Pca2₁ Hf0.25Zr0.75O2 with 6.25% Al on cation sites, compensated by vacancies on 1.56% of O sites, σ = 0, Zr23Hf7Al2O63 SQS (one configuration), monodomain, direction 1 = longest axis, direction 3 = +P defined from the fluorite structure by r2SCAN meta-GGA (remark: not checked against measurements) => piezoelectric tensor component e31 -1.54 C/m2, piezoelectric tensor component e32 -1.66 C/m2, piezoelectric tensor component e15 -0.22 C/m2, piezoelectric tensor component e24 1.03 C/m2
cation-codoped polar orthorhombic Hf0.5Zr0.5O2 containing Sc (6.25% of cation sites) and P (6.25% of cation sites), σ = 0, Hf14Zr14Sc2P2O64 SQS (one configuration), monodomain, direction 1 = longest axis, direction 3 = +P defined from the fluorite structure by DFT (PBEsol) (remark: not checked against measurements; linear only in small strains) => piezoelectric tensor component e31 -0.82 C/m2, piezoelectric tensor component e32 -1.33 C/m2, piezoelectric tensor component e15 0.15 C/m2, piezoelectric tensor component e24 0.81 C/m2